Simulation summary

## In-Zn-O in the amorphous phase (In:Zn at. ratio 1:5), O atom (bonded to 2 In and 2 Zn; 3.01 Å from the defect) at an O vacancy holding two H (charge 0; as two H on metals; the missing O was bonded to 3 In; nearest metals In at 2.0 Å, In at 2.3 Å, In at 2.8 Å, Zn at 3.5 Å and Zn at 3.6 Å)
r2SCAN results
remark: not checked against measurements; a learned potential made the glass; with the core hole its sign may differ
initial-state O 1s core-level binding energy shift relative to the O average in the defect-free film: 0.40 eV
initial-state O 1s core-level binding energy shift relative to the same atom in the defect-free structure: 0.06 eV